First-principles data

formula; symmetry; case; theory; N↑ − N↓ summed over all Be atoms [electrons]; N↑ − N↓ summed over all Ga atoms [electrons]; N↑ − N↓ summed over all Li atoms [electrons]; N↑ − N↓ summed over all O atoms [electrons]
beta-Ga2O3; C2/m; Be-Li pair (Be_Ga–Li_Ga), net charge -2, electron spin 1/2, host Ga sites with 4 bonds to O averaging 1.84 Å and 6 averaging 2.00 Å, symmetry close to C1; r2SCAN on HSE06 geometries; -0.01; -0.01; 0.00; 1.03